Computed values

| crystal | symmetry | system | method | remark | result | observed |
|---|---|---|---|---|---|---|
| Y3ScO6 | Ia-3, no. 206 | - | r²SCAN | - | self-trapped hole (STH) binding energy 0.49 eV; self-trapped hole level depth 1.47 eV | - |
| Ti6O7N3 | Cm, no. 8 | (010) slab | r²SCAN | - | workfunction 3.66 eV | - |
| Ni6TiO8 | Cmcm, no. 63 | (100) slab | r²SCAN | - | specific surface energy 1.66 J/m² | - |
| Th2CoSi3 | P6/mmm, no. 191 | - | r²SCAN | - | modulus of elasticity in shear 87 GPa; elastic modulus (E) 212 GPa | - |
| Ga2SiO5 | Pnnm, no. 58 | - | r²SCAN | - | self-trapped hole (STH) binding energy 0.99 eV; self-trapped hole level depth 2.24 eV | - |
| TlSc3S5 | Pnma | - | r²SCAN+rVV10 | - | K0 47 GPa | - |
| PbNd6O4(PO4)4 | P-1 | - | HSE | - | ρ_calc 5.87 g/cc | - |
| Cr2C6SbTe2 | P-6m2, no. 187 | - | SCAN | - | formation energy from the elements -0.09 eV per atom | - |
| aluminium phosphide | P4/nmm, no. 129 | - | r²SCAN+rVV10 | - | formation energy from the elements -0.37 eV per atom | AlP (F-43m): formation enthalpy -166.5 kJ/mol (single crystal, 298 K) |
| Cs2CaH2F2 | I4/mmm | - | r²SCAN+rVV10 | - | ρ_calc 3.72 g/cc; energy relative to competing phases -2 meV/atom; cohesion energy 3.49 eV per atom | - |
| Na7Be8GaCmO4(AsO4)7 | C2, no. 5 | - | PBE0 | - | mean atomic volume 12.4 Å^3/atom | - |
| HoScB4 | P6/mmm, no. 191 | (0001) slab | r²SCAN | - | workfunction 3.21 eV | - |
| Ba4As2Te | Cc, no. 9 | (11-1) slab | r²SCAN+rVV10 | may be polar | specific surface energy 0.72 J/m² | - |
| La4Zn2TaVO12 | P-1, no. 2 | - | r²SCAN | - | mean atomic volume 12.7 Å^3/atom | - |
| Pa3Si | P63/mmc, no. 194 | - | r²SCAN | - | mean atomic volume 21.8 Å^3/atom | - |
| Li13GaNb14O28 | P-3, no. 147 | - | r²SCAN | - | ρ_calc 5.77 g/cc; energy relative to competing phases 59 meV/atom; cohesion energy 5.96 eV per atom | - |